DFT results

crystal  case  theory  remark  adsorption energy penalty vs. the clean surface (positive = weaker binding) [eV]
Si2H6 on Si-terminated C54 TiSi2(111) with a preadsorbed chlorine density of 10.3 × 10¹⁴ atoms/cm²  1.36 nm² cell  RPBE//rev-vdW-DF2  the same calculation in rev-vdW-DF2 missed its lab check on clean surfaces; the surface itself rearranges; the layer rearranges into a lower form than its reference; an adsorbed state may be short-lived; it may split as it lands; the layer has a lower arrangement that the search missed; may include a further rebuilding of the surface; it binds differently on the clean surface  -0.03
Ru(C6H6)(chd) adsorbed on Ru(0001) precovered with 7.5 NH per nm²  1.59 nm² cell, chd: 1,3-cyclohexadiene  r²SCAN+rVV10//rev-vdW-DF2  the same calculation in rev-vdW-DF2 missed its lab check on clean surfaces; it binds differently on the clean surface  1.05
H2 on Mo(321) with 13.5 preadsorbed H atoms per nm²  1.11 nm² cell  RPBE//rev-vdW-DF2  the same calculation in rev-vdW-DF2 missed its lab check on clean surfaces; it may split as it lands  0.32
CH3C(O)CHC(CH2)O on Rh(111) with 15.9 preadsorbed Si atoms per nm²  1.57 nm² cell  optB88-vdW//rev-vdW-DF2  the same calculation in rev-vdW-DF2 missed its lab check on clean surfaces; the clean surface's cell may differ in width  -0.04
NH2 adsorbed on Ir(111) precovered with 1.9 acac per nm²  1.61 nm² cell, acac: acetylacetonate  r²SCAN+rVV10//rev-vdW-DF2  the same calculation in rev-vdW-DF2 missed its lab check on clean surfaces; the clean surface's cell may differ in width  0.19
Al(CH3)3 on Al/Ni-terminated NiAl(110) with 8.5 preadsorbed CO per nm²  0.94 nm² cell  optB88-vdW//rev-vdW-DF2  the same calculation in rev-vdW-DF2 missed its lab check on clean surfaces; it may split as it lands; it binds differently on the clean surface  0.38
HCl(ads) on (Ni,Si)-terminated NiSi(111) with O preadsorbed at 10.4 nm⁻²  1.16 nm² cell  r²SCAN+rVV10//rev-vdW-DF2  the same calculation in rev-vdW-DF2 missed its lab check on clean surfaces; the surface itself rearranges; the layer rearranges into a lower form than its reference; the layer has a lower arrangement that the search missed; the search may have missed a lower arrangement of the layer; may include a further rebuilding of the surface; it binds differently on the clean surface  -0.11
atomic Co adsorbed on Co/Si-terminated CoSi(100) precovered with 12.8 Si per nm²  1.56 nm² cell  RPBE//rev-vdW-DF2  the same calculation in rev-vdW-DF2 missed its lab check on clean surfaces; the surface itself rearranges; the layer rearranges into a higher form than its reference, and a lower one may exist; the clean surface's cell may differ in width  -1.28
SiHI2/CoSi2(111) (Si-terminated, Si precoverage 16.1 nm⁻²)  1.12 nm² cell  rev-vdW-DF2  this method missed its lab check on clean surfaces; an adsorbed state may be short-lived  0.36
MoOCl4* on Si-terminated tetragonal MoSi2(112) with H* preadsorbed at 7.3 nm⁻²  1.24 nm² cell  r²SCAN+rVV10//rev-vdW-DF2  the same calculation in rev-vdW-DF2 missed its lab check on clean surfaces; the layer rearranges into a higher form than its reference, and a lower one may exist; the surface itself rearranges; it may split as it lands  0.71
Si3H8 adsorbed on Ru/Si-terminated CsCl-type RuSi(110) precovered with 1.2 dmbd per nm²  1.7 nm² cell, dmbd: 2,3-dimethylbutadiene  RPBE//rev-vdW-DF2  the same calculation in rev-vdW-DF2 missed its lab check on clean surfaces; an adsorbate has partly split; it may split as it lands; the clean surface's cell may differ in width  0.32
Al(CH3)2 adsorbed on Al-terminated θ-CuAl2(001) precovered with 2.2 acac per nm²  1.83 nm² cell, acac: acetylacetonate  optB88-vdW//rev-vdW-DF2  the same calculation in rev-vdW-DF2 missed its lab check on clean surfaces; the surface itself rearranges; the layer has a lower arrangement that the search missed; the clean surface's cell may differ in width  -0.27